DFT results

When the Ir_{Ru} defect in AlFeRu2 [R-3m, No. 166] (1 in 16) is calculated with MS-B86bl (remark: doubtful: it includes the strain energy of another functional's geometry), the substitution energy is -0.46 eV.